DFT results

## Pd2Sn [Pnma], r2SCAN structure, axes b < a < c
LAK results
specific Sharvin conductance, (111) plane: 0.566 ×10¹⁵ S/m²

## YCu₄Al₈ [#139], r2SCAN lattice parameters and atomic positions
LAK results
specific Sharvin conductance, (001) plane: 0.444 ×10¹⁵ S/m²
specific Sharvin conductance, (100) plane: 0.402 ×10¹⁵ S/m²
specific Sharvin conductance, (110) plane: 0.434 ×10¹⁵ S/m²
specific Sharvin conductance, (101) plane: 0.431 ×10¹⁵ S/m²
specific Sharvin conductance, (111) plane: 0.428 ×10¹⁵ S/m²

## ullmannite-type PdSbS, r2SCAN lattice parameters and atomic positions
r²SCAN results
specific Sharvin conductance, (001) plane: 0.222 ×10¹⁵ S/m²
specific Sharvin conductance, (110) plane: 0.215 ×10¹⁵ S/m²
specific Sharvin conductance, (111) plane: 0.215 ×10¹⁵ S/m²

## hexagonal BaZrSe₃, r2SCAN lattice parameters and atomic positions
GGA-PBEsol results
remark: without dispersion, so weakly bound layers or chains may lie too far apart; its Fermi surface is small, so slight doping could change this greatly; it has a gap, or nearly one, in some functional, so may be no metal
specific Sharvin conductance, (0001) plane: 0.0308 ×10¹⁵ S/m²
specific Sharvin conductance, (10-10) plane: 0.0256 ×10¹⁵ S/m²
specific Sharvin conductance, (11-20) plane: 0.0259 ×10¹⁵ S/m²
specific Sharvin conductance, (10-11) plane: 0.0282 ×10¹⁵ S/m²

## AgSbTe₂ [#123], r2SCAN lattice parameters and atomic positions
HSE results
remark: without dispersion, so weakly bound layers or chains may lie too far apart; the lattice has imaginary phonons at 295 K in one or more functionals
specific Sharvin conductance, (001) plane: 0.203 ×10¹⁵ S/m²
specific Sharvin conductance, (100) plane: 0.315 ×10¹⁵ S/m²
specific Sharvin conductance, (110) plane: 0.276 ×10¹⁵ S/m²
specific Sharvin conductance, (101) plane: 0.306 ×10¹⁵ S/m²
specific Sharvin conductance, (111) plane: 0.289 ×10¹⁵ S/m²

## ScOs₃B₄ [#63], DFT-r2SCAN optimised structure, a0 < c0 < b0
LAK results
specific Sharvin conductance, (111) plane: 0.288 ×10¹⁵ S/m²

## LuPtAl [#62], geometry optimized at the r²SCAN level, axis convention b < a < c
HSE results
specific Sharvin conductance, (001) plane: 0.299 ×10¹⁵ S/m²
specific Sharvin conductance, (100) plane: 0.400 ×10¹⁵ S/m²
specific Sharvin conductance, (010) plane: 0.424 ×10¹⁵ S/m²
specific Sharvin conductance, (110) plane: 0.436 ×10¹⁵ S/m²
specific Sharvin conductance, (101) plane: 0.397 ×10¹⁵ S/m²
specific Sharvin conductance, (011) plane: 0.411 ×10¹⁵ S/m²

## LaAu [#62], r2SCAN-optimized geometry with lattice parameters b < c < a
GGA-PBEsol results
specific Sharvin conductance, (001) plane: 0.320 ×10¹⁵ S/m²
specific Sharvin conductance, (100) plane: 0.295 ×10¹⁵ S/m²
specific Sharvin conductance, (010) plane: 0.284 ×10¹⁵ S/m²
specific Sharvin conductance, (110) plane: 0.294 ×10¹⁵ S/m²
specific Sharvin conductance, (101) plane: 0.329 ×10¹⁵ S/m²
specific Sharvin conductance, (011) plane: 0.298 ×10¹⁵ S/m²